formula; space group; theory; result
Be2 Mg1 Se4 Zn1; I-4, no. 82; LDA; "average high-frequency dielectric constant 6.153; polarization-averaged long-wavelength refractive index 2.481; Δn (ne − no) -0.038"
P1 S1 Sb1; P1, no. 1; RS-DDH; theoretical E_gap 1.50 eV